DFT results

| Crystal | Space group | Case | Theory | Result | lab value |
|---|---|---|---|---|---|
| Be4CdS3Se2 | #160 | - | PET-MAD-S 1.6 (machine-learned potential) | elastic stiffness coefficient c44 35.26 GPa; Voigt-Reuss-Hill Poisson ratio ν_VRH 0.263; longitudinal wave velocity of the polycrystalline aggregate 5.909 km/s; isotropic aggregate V_S 3.350 km/s; θ_D from the mean sound velocity 427.2 K | - |
| Cu2Ni2Co | #160 | - | MACE-MPA-0 (machine-learned potential) | elastic stiffness coefficient c44 63.45 GPa; Voigt-Reuss-Hill Poisson ratio ν_VRH 0.303; longitudinal wave velocity of the polycrystalline aggregate 5.506 km/s; isotropic aggregate V_S 2.928 km/s; θ_D from the mean sound velocity 434.1 K | - |
| Ga3In3P4Sb2 | #156 | - | PET-OMat-S (machine-learned potential) | elastic stiffness coefficient c44 24.41 GPa | - |
| MoNb | #221 | using the WMo cell parameters | DFT-PBE | elastic stiffness coefficient c44 78.37 GPa; Voigt-Reuss-Hill Poisson ratio ν_VRH 0.334; longitudinal wave velocity of the polycrystalline aggregate 6.370 km/s; isotropic aggregate V_S 3.178 km/s; θ_D from the mean sound velocity 421.5 K | unstrained Nb0.5Mo0.5 (alloy, bcc, Im-3m): Debye temperature = 380 K (calorimetric) |
| Al3Cu3Co | #160 | - | MACE-MPA-0 (machine-learned potential) | elastic stiffness coefficient c44 43.07 GPa | - |
| Pd3Pt3Fe2 | #99 | - | EAM (force field) | elastic stiffness coefficient c44 95.67 GPa; Voigt-Reuss-Hill Poisson ratio ν_VRH 0.361; longitudinal wave velocity of the polycrystalline aggregate 4.622 km/s; isotropic aggregate V_S 2.153 km/s; θ_D from the mean sound velocity 300.3 K | - |
| zinc silicon nitride (ZnSiN2) | #160 | - | MACE-MPA-0 (machine-learned potential) | elastic stiffness coefficient c44 68.50 GPa; Voigt-Reuss-Hill Poisson ratio ν_VRH 0.274; longitudinal wave velocity of the polycrystalline aggregate 7.746 km/s; isotropic aggregate V_S 4.322 km/s; θ_D from the mean sound velocity 646.9 K | - |
| ThSbSe | P4/nmm | on the lattice of ThSbTe | SevenNet-0 (machine-learned potential) | elastic stiffness coefficient c44 18.81 GPa; Voigt-Reuss-Hill Poisson ratio ν_VRH 0.344; longitudinal wave velocity of the polycrystalline aggregate 3.008 km/s; isotropic aggregate V_S 1.468 km/s; θ_D from the mean sound velocity 157.7 K | - |
| Al2CuAg | #156 | - | SevenNet-0 (machine-learned potential) | elastic stiffness coefficient c44 32.33 GPa; Voigt-Reuss-Hill Poisson ratio ν_VRH 0.376; longitudinal wave velocity of the polycrystalline aggregate 4.780 km/s; isotropic aggregate V_S 2.135 km/s; θ_D from the mean sound velocity 288.3 K | - |
| Ga5AlN6 | R3 | - | PET-OMat-S (machine-learned potential) | elastic stiffness coefficient c44 100.4 GPa; Voigt-Reuss-Hill Poisson ratio ν_VRH 0.226; theoretical Vickers hardness (H_v, empirical model) 17.36 GPa; longitudinal wave velocity of the polycrystalline aggregate 7.687 km/s; isotropic aggregate V_S 4.571 km/s; θ_D from the mean sound velocity 666.4 K | - |
| ZnHgSTe | #160 | - | Stillinger-Weber (force field) | elastic stiffness coefficient c44 17.85 GPa | - |
| NbTaCN | #186 | - | PET-OMat-S (machine-learned potential) | elastic stiffness coefficient c44 155.2 GPa | - |